Simulation summary

| Formula | Symmetry | System | Theory | Remark | Result |
|---|---|---|---|---|---|
| WSiC2 | R3m | +2.25% [0001] uniaxial strain | GGA-PBEsol | - | calculated VBM–CBM gap 0.00 eV |
| CdCo3O4 | P-4m2 | - | LDA | not the ground state | calculated VBM–CBM gap 0.00 eV |
| ScCl | R-3m | on the lattice of YCl | rev-vdW-DF2 | - | average DOS within approximately ±0.2 eV of the Fermi level 1.664 states/eV per atom; Fermi-surface average of vF 1.059 10⁵ m/s |
| YCo4Ni | P-6m2 | - | GGA-PBE | - | ΔEf -0.14 eV per atom |
| Rb4PtPdF12 | R-3m | - | PW91 | - | electron effective mass 5.15 m₀ |
| Ba4HfZrTi2O12 | Amm2 | - | GGA-PBE | - | calculated direct band gap 2.420 eV |
| TaN (tantalum mononitride) | P6_3/mmc | - | GGA-PBEsol | - | average DOS within approximately ±0.2 eV of the Fermi level 0.169 states/eV per atom; Fermi-surface average of vF 4.399 10⁵ m/s |
| TiGeSiO6 | P2 | - | rSCAN | - | calculated VBM–CBM gap 4.71 eV |
| NbTaAl6 | C2/m | under biaxial strain of +2% in the (001) plane | GGA-PBE | - | largest Al–ligand distance in the first coordination shell 2.945 Å; strain along the (001) plane normal -1.068 % |
| MgZn5Se6 | P3m1 | - | HSE06@PBE | - | calculated VBM–CBM gap 2.64 eV |
| ScGe2SbS5 | P3m1 | - | RPBE | - | calculated VBM–CBM gap 0.79 eV |
| WC-type niobium mononitride | - | under biaxial strain of +0.75% in the (0001) plane | GGA-PBEsol | - | average DOS within approximately ±0.2 eV of the Fermi level 0.124 states/eV per atom; strain energy 2.665 meV per atom; half-trace of the in-plane stress tensor (compression negative) 5.602 GPa |
| CdCu2 | I4/mmm | - | r2SCAN+rVV10 | - | average DOS within approximately ±0.2 eV of the Fermi level 0.274 states/eV per atom; Fermi-surface average of vF 11.54 10⁵ m/s |
| LiCaSn2 | F-43m | - | LDA | - | calculated VBM–CBM gap 0.00 eV |
| Al5InGa2Sb2As6 | Pm | +1% [010] uniaxial strain | r2SCAN+rVV10 | doubtful | electron effective mass 0.11 m₀ |
| AlNbO4 | Pbcn | +2.4% biaxial strain in the (001) plane, other dimensions held | GGA-PBEsol | - | electron effective mass 1.04 m₀ |